Calculated properties

## Na5AgI6 in C2/m, no. 12
r2SCAN+rVV10 results
enthalpy of formation: -1.26 eV per atom